DFT results

When gallium(II) sulfide in No. 187 (at the lattice parameters of GaSe) is calculated with PBE+D3(BJ), the harmonic mean of the directional hole effective masses is 0.547 m_0.
When rutile (titanium dioxide) (+3% (001) biaxial strain, out-of-plane dimension fixed) is calculated with GFN1-xTB (tight binding), the harmonic mean of the directional hole effective masses is 0.892 m_0, the strain energy Es is 13.70 meV/atom and the average of the two in-plane principal stresses (tension taken as positive) is 7.171 GPa. In the lab, unstrained TiO2 (anatase, I41/amd) shows a hole mass of 0.8 m_e (298 K).
We ran PBE+rVV10L on ordered Ge1.5Si1.5N4 in No. 6 and found that its harmonic mean of the directional hole effective masses is 1.305 m_0.
We ran DFT (PBEsol) on carbon dioxide in No. 20 (remark: doubtful) and found that its harmonic mean of the directional hole effective masses is 2.253 m_0.
We ran DFT (PBEsol) on ordered Sn2.25Ge0.75O4 in No. 21 (at the lattice parameters of Sn9Pb3O16) (remark: doubtful) and found that its harmonic mean of the directional hole effective masses is 1.421 m_0.
We ran GLLB-SC on tellurium dichloride in No. 136 and found that its harmonic mean of the directional hole effective masses is 2.248 m_0.
We ran vdW-DF-cx on ordered Ga0.5Al0.5Sb in No. 8 and found that its harmonic mean of the directional hole effective masses is 0.097 m_0.
When Sr3HfTi2O9 in P4/mmm (+1.2% uniaxial strain along [001]) is calculated with DFT (PBEsol), the harmonic mean of the directional hole effective masses is 1.698 m_0, the strain energy Es is 1.639 meV/atom and the axial stress under uniaxial loading (tensile positive) is 3.655 GPa.
When Sc2BiFeO6 in Cm is calculated with DFT (PBE) (remark: doubtful), the harmonic mean of the directional hole effective masses is 1.631 m_0.
We ran PBE+D3(BJ) on CdPTe3 in C2/m (-2.25% uniaxial strain along [100], other dimensions held) (remark: doubtful: the gap is so narrow that the bands may be inverted) and found that its harmonic mean of the directional hole effective masses is 0.378 m_0.
When ordered Sn1.5Si1.5N4 in No. 6 is calculated with revTPSS (remark: doubtful), the harmonic mean of the directional hole effective masses is 2.075 m_0.
We ran vdW-DF-cx on Pb2ZrGeO6 in Amm2 (Amm2 order with 50% unlike pairs) and found that its harmonic mean of the directional hole effective masses is 0.531 m_0.
When YScAlN3 in P3m1 (-0.8% biaxial strain in the (10-10) plane) is calculated with DFT (PBEsol) (remark: doubtful: the gap is so narrow that the bands may be inverted), the harmonic mean of the directional hole effective masses is 0.425 m_0.
When LuNbO4 in P-4m2 is calculated with WC, the harmonic mean of the directional hole effective masses is 1.439 m_0.
When Li2ZrWO6 in No. 146 (ε_biax = -1.5% in the (0001) plane) is calculated with DFT (PBE), the harmonic mean of the directional hole effective masses is 2.093 m_0, the strain energy Es is 3.666 meV/atom and the average of the two in-plane principal stresses (tension taken as positive) is -3.268 GPa.
We ran DFT (PBEsol) on NaAgH2O2 in No. 18 (+3% [100] uniaxial strain, lateral dimensions fixed) (remark: doubtful: the k-points may have missed a band edge, or a crossing of bands) and found that its harmonic mean of the directional hole effective masses is 1.462 m_0.